{"compound": "tetragonal Nb2MoSb2AsTe4", "space_group": "#121", "method": "r2SCAN+rVV10", "volume [Å³/atom]": 22.6}
{"compound": "monoclinic BeCN2", "space_group": "#9", "method": "HSE06", "theoretical band gap [eV]": 3.33}
{"compound": "Ruddlesden–Popper Sr3V2O7", "space_group": "I4/mmm", "method": "r2SCAN+U", "formation energy [eV/atom]": -2.98}
{"compound": "trigonal PbSbTe", "space_group": "#156", "method": "r2SCAN+rVV10", "formation energy [eV/atom]": -0.26}